{"formula": "bilayer of boron phosphide on MoSSe (S-Mo-Se from the bottom) midway between AbA Bc and AbA Ca stacking", "case": "sites lettered from the bottom, anions in capitals, strained to a common lattice", "xc": "LDA", "remark": "not checked against measurements", "energy relative to AbA Bc stacking [meV per unit cell]": 34.10, "vertical separation between the closest atomic planes of neighboring layers [Å]": 3.472, "potential step ΔV (upper minus lower vacuum) [mV]": 866.8}